Simulation summary

When a neutral V_C center (site 3 of 5) in Si6C5Ge [Pm] (24-atom supercell, referenced to the pure elements) is calculated with DFT-r2SCAN, the ΔEf is 3.59 eV.
We ran DFT-PBEsol on a neutral Hf vacancy (site 2 of 3) in Hf3TiVN5 [R3m] (40-atom cell, from the pure elements) and found that its ΔEf is 2.40 eV.
When a neutral V_B center in BaLaPt8B2 [P6/mmm] (36-atom supercell, referenced to the pure elements) is calculated with r2SCAN+SOC (remark: doubtful: it includes the strain energy of another functional's geometry), the ΔEf is 0.96 eV.
We ran r2SCAN+D3(BJ)-ATM on a neutral At_i center in Tl3OAt [P6_3/mmc] (30-atom supercell, referenced to the pure elements) (remark: doubtful: it includes the strain energy of another functional's geometry) and found that its ΔEf is 1.56 eV.
We ran DFT-r2SCAN on a neutral V_Co center in Mn2Fe2Co2GaAl [P-4m2] (32-atom supercell, referenced to the pure elements) (remark: doubtful: it relaxed to a cell whose proportions differ from the given one's by over 8%) and found that its ΔEf is 1.64 eV.
We ran SevenNet-l3i5 (machine-learned potential) on a neutral Si_In center in Nb4InSiC2 [P-6m2] (32-atom supercell, referenced to the pure elements) and found that its ΔEf is -0.20 eV.
When a neutral Sb vacancy (site 2 of 3) in Sb3AsTe3 [C2/m] (42-atom cell, from the pure elements) is calculated with rVV10, the ΔEf is 0.95 eV.
When a neutral Mg_Zr center (site 2 of 2) in MgZr3 [Pmmn] (supercell of 32 atoms, under magnesium-rich conditions) is calculated with DFT-r2SCAN, the ΔEf is 0.42 eV.
We ran MACE-MPA-0 (machine-learned potential) on a neutral O vacancy (5-fold site) in Sr6NbO8 [Fm-3m] (30-atom cell, from the pure elements) and found that its ΔEf is 6.70 eV.
We ran MS2 on a neutral V_Li center in LiSnS2 [R-3m] (28-atom supercell, referenced to the pure elements) (remark: doubtful: it includes the strain energy of another functional's geometry) and found that its ΔEf is 1.81 eV.
We ran PET-OMat-S (machine-learned potential) on a neutral Y_Sn center in Y6CoSn2 [P31m] (27-atom supercell, referenced to the pure elements) (remark: doubtful: it relaxed to a cell whose proportions differ from the given one's by over 8%) and found that its ΔEf is 2.05 eV.
We ran r2SCAN+SOC on a neutral Ag_i center in Ca3Pd7Ag2 [C2/m] (36-atom supercell, referenced to the pure elements) (remark: doubtful: it includes the strain energy of another functional's geometry) and found that its ΔEf is 1.01 eV.